Formula  Symmetry  Method  Formation enthalpy [eV per atom]
Bi1 Cu4 Sn3  Pmm2  DFT-PBEsol  0.0